YCI (C2/m), sheet, 2 layers
functional: GGA-PBEsol
density of states within about 0.2 eV of the Fermi level: 0.275 states/eV per atom

ThSb2, (100) film, about 9 Å thick, with Bi for the outermost Sb
functional: DFT-LDA
remark: doubtful
density of states within about 0.2 eV of the Fermi level: 0.730 states/eV per atom

PtPdGeSi(010) surface (Pmc21), 18.3 Å film
functional: r2SCAN+SOC
density of states within about 0.2 eV of the Fermi level: 0.331 states/eV per atom

NiSi (nickel monosilicide), (001)-oriented slab, about 11 Å thick, with Ge for the outermost Si
functional: GGA-PBE
density of states within about 0.2 eV of the Fermi level: 0.404 states/eV per atom

L10 PdHg(110) surface, 8.5 Å film
functional: GGA-PBE
density of states within about 0.2 eV of the Fermi level: 0.353 states/eV per atom

WAl5(10-10) surface (P6322), 4.2 Å film
functional: DFT-LDA
density of states within about 0.2 eV of the Fermi level: 0.747 states/eV per atom

Th2Cu, (101)-oriented slab, about 9 Å thick, with Au for the outermost Cu
functional: DFT-LDA
density of states within about 0.2 eV of the Fermi level: 1.308 states/eV per atom

VS2 (P-3m1), sheet, 3 layers
functional: r2SCAN+rVV10
density of states within about 0.2 eV of the Fermi level: 0.737 states/eV per atom

Au (Fm-3m), (001) surface, 8.2 Å film
functional: GGA-PBEsol
density of states within about 0.2 eV of the Fermi level: 0.283 states/eV per atom

NaTiWO4 (P3m1), freestanding sheet, 1 layer
functional: DFT-LDA
density of states within about 0.2 eV of the Fermi level: 0.507 states/eV per atom
spin polarisation near the Fermi level: 27.89 %
largest spin moment on one atom: 0.506 μB

IrAl3 (Pm-3m)
functional: r²SCAN
density of states within about 0.2 eV of the Fermi level: 0.250 states/eV per atom
mean Fermi velocity: 9.890 10⁵ m/s

PtNiGeSi(010) surface (P21/m), 5.3 Å film
functional: GGA-PBE
density of states within about 0.2 eV of the Fermi level: 0.517 states/eV per atom

MoP2 (molybdenum diphosphide) (Cmc21), (010) facet, 22.3 Å film
functional: GGA-PBE
density of states within about 0.2 eV of the Fermi level: 0.208 states/eV per atom

ZrWC2(11-20) surface (P-6m2), 7.7 Å film
functional: r2SCAN+SOC
density of states within about 0.2 eV of the Fermi level: 0.540 states/eV per atom

Sn, (111) film, about 8 Å thick, with Sb for the outermost Sn
functional: GGA-PBE
density of states within about 0.2 eV of the Fermi level: 0.574 states/eV per atom

ordered Zr0.5Ti0.5N (P4/mmm)
functional: vdW-DF
density of states within about 0.2 eV of the Fermi level: 0.398 states/eV per atom
mean Fermi velocity: 7.515 10⁵ m/s